Formula & Symmetry & Functional & Remark & ΔE$_f$ [eV/atom] & experimental value \\
\hline
tolbachite (CuCl$_2$) & - & LDA & doubtful: it includes the strain energy of another functional's geometry & -0.6 & formation enthalpy -220.1 kJ/mol (298 K) \\
Ba3Sr2Ca & Pm & r2SCAN & - & 0.0 & - \\
monoclinic As5 Ga2 In3 & #5 & PBEsol & - & -0.2 & - \\
rhombohedral Ag1 Cl6 Li1 Mn1 Pb1 & #146 & PET-OMat-S (machine-learned potential) & - & -1.3 & - \\
tetragonal Bi1 Ca1 I1 O2 & #107 & r2SCAN+D3(BJ) & - & -2.1 & - \\
orthorhombic Pt1 Rh1 W1 & #44 & BLYP & doubtful: it includes the strain energy of another functional's geometry & -0.2 & - \\
trigonal Ta1 W8 Zr3 & #156 & PET-OMat-S (machine-learned potential) & - & -0.1 & - \\
pyrochlore Sc2Si2O7 & Fd-3m & PBEsol & - & -3.3 & - \\
orthorhombic Ge1 O1 Zr3 & #63 & r2SCAN+D3(BJ) & - & -1.7 & - \\
Ta5Ru & P4/mmm & PBEsol & - & -0.2 & - \\
tetragonal Ca1 Ge6 Mg8 Sr1 & #139 & TPSS & doubtful: it includes the strain energy of another functional's geometry & -0.4 & - \\
monoclinic Mo1 Pd1 Se4 & #14 & SG4 & - & -0.3 & - \\
tetragonal Ca1 Cs2 I4 & #139 & PBEsol & - & -1.8 & - \\
orthorhombic Hf3 Se1 & #63 & HSE06 & doubtful: it includes the strain energy of another functional's geometry & -0.6 & - \\
tetragonal Co1 Fe1 Sn4 & #97 & PBEsol & - & -0.1 & - \\
orthorhombic Fe1 P1 Zr1 & #62 & PBEsol & - & -1.2 & - \\
tetragonal Ni1 Ru1 Si2 Sr1 & #119 & HSE06 & doubtful: it includes the strain energy of another functional's geometry & -0.7 & - \\
tetragonal In1 Rh5 Sc4 & #123 & MACE-MPA-0 (machine-learned potential) & - & -0.9 & - \\
Ca2IrRhZn4 & Amm2 & r2SCAN+SOC & - & -0.4 & - \\
monoclinic Pt3 S4 Te2 & #12 & r2SCAN & doubtful: it includes the strain energy of another functional's geometry & -0.4 & - \\
Hg2SeTe & Pmn21 & PET-OMAD-S+D3(BJ) (machine-learned potential) & - & -0.1 & - \\
V4InC2As & P-6m2 & r2SCAN+SOC & doubtful: it includes the strain energy of another functional's geometry & -0.6 & - \\
Fe6Al2GaB6 & C2/m & MACE-MPA-0 (machine-learned potential) & - & -0.4 & - \\
rhombohedral Co1 Rh2 Ru1 & #166 & vdW-DF & doubtful: it includes the strain energy of another functional's geometry & 0.1 & - \\